HSE06 predicts that a Ga vacancy near the interface of SiO2 on GaN(1-100) (6.2 Å into the GaN from interface 2, at a site bonded to 4 N) (remark: one site in one model; the defect moves or rebonds away from this site; this method missed its lab check) has a (+3/+2) charge transition level above the VBM of GaN of 0.61 eV, an Ec − E(+3/+2), GaN of 2.60 eV, an ε(+3/+2) − E_VBM, a-SiO2 of 1.88 eV, a (+3/+2) charge transition level below the CBM of amorphous SiO2 of 5.59 eV, a (+2/0) charge transition level above the VBM of GaN of 0.92 eV and an Ec − E(+2/0), GaN of 2.29 eV.
RPBE//r²SCAN+rVV10 predicts that NbN(100), starting from the clean surface, with 2.6 N per nm² each exchanged for 3 Cl (in-plane supercell area: 0.78 nm2) has a Φ of 5.71 eV and a ΔWF vs. unmodified surface of 2.71 eV.
LC-ωPBE-D3(BJ)/SMD//B3LYP-D4 with no outer waters predicts that the aqueous conversion of [Fe(CH2N5)2(H2O)4] (octahedral, quintet, ligand bound by 2 ring N) to [Fe(CH2N5)2(H2O)3] (trigonal bipyramidal, quintet, ligand bound by 2 ring N) (balanced by liquid water; ligand, in any protonation state: 5-aminotetrazolate) (remark: not checked against measurements) has a change in standard Gibbs free energy at 25 °C of 1.2 kJ/mol.
r²SCAN on HSE06 geometries gives the Sc_{Si}-Cl_{C} associate in 4H-silicon carbide (4H polytype, charge +1, spin 1/2, on the quasi-cubic site of C and the quasi-cubic site of Si, about Cs symmetry, nucleus: Si with 4 C at 1.88 to 1.90 Å, 3.31 Å from the atom with the most spin) a spin-up minus spin-down electron count in the atom's Voronoi cell of 0.020 electrons.
PBEsol ΔSCF on r²SCAN+rVV10 geometries gives a Si atom (in C4H12NSi; bonded to 2 H and N, and to O of the surface) of the adsorbed product of the step O-H* + SiH2(NEt2)2 → O-SiH2(NEt2)* + HNEt2 on hydroxylated monoclinic HfO2(-111), with 2.3 terminal OH and 2.3 bridging OH per nm² (coverage 0.76 per nm²) (remark: not checked against measurements; the product may have lower forms) a ΔEB(Si 2p3/2) referenced to Si bonded to 2 H and 2 N in gas-phase SiH2(NEt2)2 of 0.00 eV.
ωB97X-D3(BJ) predicts that the gas-phase reaction Hf(MeCp)2(CH3)2 + Si(OH)(CH3)(OSiH3)2 → Hf(OSi(CH3)(OSiH3)2)(MeCp)(CH3)2 + MeCpH (second reactant: a molecular model of a silanol beside a methyl; surface modeled: a low-k organosilicate; MeCpH: 1-methylcyclopentadiene) has a molar reaction entropy ΔrS at T = 298 K and p = 1 bar of 8.9 J/(mol K) and a change in zero-point energy on reaction of -6.0 kJ/mol.
HSE06 predicts that a Si dangling bond (backed by two Si and one Ge, a model of the Pb1 centre) with added O near the interface of SiO2 on Si0.75Ge0.25(001) strained to Si (1.0 Å into the Si0.75Ge0.25 from interface 1) (remark: one site in one model; the site was built around H, so may be tight; a lower structure may be missing; the passivant also bonds to other atoms; not checked against measurements) has an E_bind of O (isolated-atom reference, positive = stable against loss of the atom), same charge -1 with and without the atom of 6.99 eV and an E_bind(O) (isolated-atom reference, exothermic positive, EF = E_CBM of Si0.75Ge0.25) of 6.99 eV.
r²SCAN+rVV10//rev-vdW-DF2 gives the reaction H2O* + F* → HF* + OH* on Ir(211) precovered with 12.8 F per nm² (periodic surface cell of 1.09 square nanometres) (remark: the same calculation in rev-vdW-DF2 missed its lab check on clean surfaces' barriers; the layer rearranges into a higher form than its reference, and a lower one may exist; an adsorbed state may be short-lived) a reverse activation energy relative to the separately adsorbed products of 0.52 eV.